Calculations on an AlAuTi(11-24) slab (P6<sub>3</sub>/mmc) with DFT (r2SCAN) yield a specific surface energy of 1.6 J/m². Calculations on a TaCu<sub>3</sub>Ca<sub>2</sub>O<sub>6</sub>(010) slab (C2/m) with DFT (r2SCAN) yield a specific surface energy of 0.7 J/m². Calculations on a Pb<sub>2</sub>K<sub>2</sub>Te<sub>3</sub>(310) slab (I2<sub>1</sub>3) with r2SCAN+rVV10 (remark: perhaps lowered by a distortion) yield a specific surface energy of 0.4 J/m². With DFT (r2SCAN), we obtain for a CrAlCaO<sub>4</sub>(001) slab (P2<sub>1</sub>/m) a specific surface energy of 1.3 J/m². With DFT (r2SCAN), we obtain for a zinc-blende indium nitride(111) slab a specific surface energy of 2.2 J/m². Calculations on an InBi<sub>2</sub>Y<sub>5</sub>S<sub>12</sub>(110) slab (C2/c) with DFT (r2SCAN) yield a specific surface energy of 0.5 J/m². With DFT (r2SCAN), we obtain for the (101) surface of MnCo2B (Pnma) a specific surface energy of 2.7 J/m². With DFT-PBEsol, we obtain for an AlZnNbGe(110) slab (I-4m2) a specific surface energy of 1.4 J/m². Calculations on a MgBaH<sub>3</sub>Cl(210) slab (Pnma) with DFT (r2SCAN) yield a specific surface energy of 0.3 J/m². Calculations on a VTi<sub>4</sub>C<sub>4</sub>N(310) slab (I4/m) with DFT (r2SCAN) yield a specific surface energy of 1.6 J/m². Calculations on a Sc<sub>6</sub>Rb<sub>2</sub>Te<sub>9</sub>(0001) slab (P-62m) with r2SCAN+rVV10 yield a specific surface energy of 0.3 J/m². Calculations on an AlIn<sub>4</sub>As<sub>5</sub>(11-26) slab (R3m) with r2SCAN+rVV10 yield a specific surface energy of 0.9 J/m².